According to DD-RSH-CAM, C incorporated on the In sublattice (CIn) in ZB indium phosphide has a dNN(C–P) at q = +1 of 1.99 Å, an off-center distance of the C dopant, charge state +1 of 0.04 Å, a dNN(C–P) at q = 0 of 1.85 Å, an off-center distance of the C dopant, charge state 0 of 0.64 Å, a dNN(C–P) at q = -1 of 1.82 Å and an off-center distance of the C dopant, charge state -1 of 0.92 Å.
At the DD-RSH-CAM level, interstitial C (C_i) in zinc-blende gallium phosphide shows a dNN(C–P) at q = +1 of 1.75 Å, a dNN(C–P) at q = 0 of 1.75 Å, a dNN(C–P) at q = -1 of 1.74 Å and a dNN(C–P) at q = -2 of 1.79 Å.